amorphous Al2O3 with 7.2 OH/nm², inhibitor layer of 1,2,4-triazole (bound by triazole + OH* → C2H2N3* + H2O), A = 1.11 nm², θ = 0.9 molecules nm⁻²
functional: r2SCAN+rVV10
remark: one patch of a glass that a learned potential made; sensitive to the site; some protons have moved; the slab has a lower form
average N-Al distance in the surface bonds: 1.96 angstrom
average Bader partial charge of the largest surface-bound fragment of a molecule: -0.04 e
change in cell dipole moment relative to the uninhibited surface, positive with the positive end outward: 0.14 e Å